Simulation summary

When an O atom (bonded to 2 In and 1 Zn at 1.90 to 2.13 Å) in a-InGaZnO4 (cooling rate 3 K/ps) (melt-quench model no. 1, without defects) is calculated with LAK on r2SCAN geometries (remark: such values missed their lab check; a learned potential made the glass), the ¹⁷O quadrupolar coupling constant C_Q is 5.70 MHz.